Simulation summary

| crystal | symmetry | system | theory | remark | result |
|---|---|---|---|---|---|
| Nb8Co | Fmmm | at 4 GPa | r2SCAN+rVV10 | - | density of states within about 0.2 eV of the Fermi level 0.975 states/eV per atom; spin polarisation near the Fermi level 5.14 %; largest spin moment on one atom 1.405 μB |
| BaCu<sub>6</sub>As<sub>2</sub> | #123 | - | mBEEF | doubtful: it includes the strain energy of another functional's geometry | energy of formation -0.3 eV/atom |